Q: What does r²SCAN+rVV10 give for a (0001) slab of Cs3Y6Sb2AsTe6 (P-31m, trigonal)?
A: The surface energy is 0.5 J/m².

Task: estimate the r2SCAN meta-GGA result for the (21-30) surface of NiAs-type PtBi (P63/mmc).
Answer: surface energy 0.7 J/m²

Task: estimate the r2SCAN meta-GGA result for a (21-2) slab of BeZn2Si3As6 (C2, monoclinic).
Answer: surface energy 0.9 J/m²

Q: What does r2SCAN meta-GGA give for a (0001) slab of CuSc15O24 (R-3, rhombohedral)?
A: The surface energy is 1.2 J/m².

Task: estimate the r2SCAN meta-GGA result for a (100) slab of orthorhombic calcium titanium oxide.
Answer: surface energy 1.1 J/m²

Task: estimate the r²SCAN+rVV10 result for a (10-11) slab of thallium(I) tungstate (P-3m1, trigonal) (remark: perhaps lowered by a distortion).
Answer: surface energy 0.3 J/m²

Q: What does r2SCAN meta-GGA give for a (100) slab of GdMoN3 (C2/c, monoclinic)?
A: The surface energy is 1.5 J/m².

Q: What does r2SCAN meta-GGA give for a (32-51) slab of Tb3Au3GeSb3 (R3c, rhombohedral)?
A: The surface energy is 0.9 J/m².

Q: What does r2SCAN meta-GGA give for a (100) slab of Ti4Re3Pd (P4/mmm, tetragonal)?
A: The surface energy is 2.8 J/m².

Q: What does r²SCAN+rVV10 give for the (103) surface of Zn4As2Se (I-42d)?
A: The surface energy is 0.6 J/m².

Q: What does r2SCAN meta-GGA give for the (11-21) surface of SrVTeO6 (P312)?
A: The surface energy is 0.6 J/m².

Task: estimate the r2SCAN meta-GGA result for a (11-26) slab of Hf3O (R-3c, rhombohedral).
Answer: surface energy 2.2 J/m²